Simulation summary

Crystal & Space group & Functional & Remark & Result \\
\hline
SrMg$_{2}$Sb$_{2}$(10$\bar{1}$1) covered by HgCdTe$_{2}$(001) [zincblende (100)] & - & r²SCAN+rVV10 with HSE06 band edges & - & valence offset (film less substrate) -0.340 eV; conduction offset (film less substrate) -1.20 eV \\
InGaO$_{3}$(10$\bar{1}$2) covered by InSb(110) & - & r²SCAN+rVV10 with HSE06 band edges & - & valence offset (film less substrate) 3.41 eV; conduction offset (film less substrate) 0.204 eV \\
ZrSi$_{2}$(021) with a V(100) overlayer & - & r²SCAN+rVV10 & - & work of separation 4.02 J/m²; shortest distance across 2.31 Å; contact potential -1.13 eV \\
P42/mnm TaO2(101) on P-3m1 Sb2Te(0001), fit 2 & - & r²SCAN+rVV10 & - & work of separation 0.811 J/m²; shortest distance across 2.76 Å; contact potential -1.00 eV \\
(Eu,Gd)O$_{x}$-inserted amorphous SiO$_{2}$/HfO$_{2}$ (inserted cations: 50% Eu, 50% Gd) & - & r²SCAN & a learned potential made the glass & threshold shift -0.495 V; added thickness 2.65 Å; energy per cation from its crystalline oxide -0.188 eV \\
F-43m BeTe(110) on I4/mmm Ba4Sb2O(001) & - & r²SCAN+rVV10 & - & work of separation 0.335 J/m²; shortest distance across 2.34 Å; interface dipole 1.13 eV \\
Pt(001) on ScPO4(100) (zircon structure) & - & r²SCAN+rVV10 & this method failed a lab check: a work of adhesion's change between two substrates & work of separation 0.820 J/m²; work of adhesion (at most twice the metal's surface energy) 0.821 J/m²; contact angle 132 degrees \\
Cs$_{2}$TeCl$_{6}$(111) with a PdTe$_{2}$(0001) overlayer & - & r²SCAN+rVV10 & this method failed a lab check: work of separation & work of separation 0.218 J/m² \\
W2CuAl5 & P4/mmm & r²SCAN & - & density 8.12 g/cm³; energy above competing phases 30 meV/atom; cohesive energy 4.89 eV/atom; states at Fermi level 0.09 per eV per atom \\
SrZn$_{2}$P$_{2}$(0001) with a Sb$_{2}$Te$_{3}$(0001) overlayer & - & r²SCAN+rVV10 & - & work of separation 0.479 J/m²; shortest distance across 2.89 Å; interface dipole -0.687 eV \\
Al$_{0.5625}$Ga$_{0.4375}$Sb/InP$_{0.5}$Sb$_{0.5}$ heterojunction on InP$_{0.5}$Sb$_{0.5}$(001) & - & HSE06 + spin-orbit coupling & - & computed first layer's gap 1.16 eV \\
MgNb$_{2}$O$_{6}$(010) covered by BaTiF$_{6}$(01$\bar{1}$2) & - & r²SCAN+rVV10 with HSE06 band edges & - & valence offset (film less substrate) -2.13 eV; conduction offset (film less substrate) -0.670 eV \\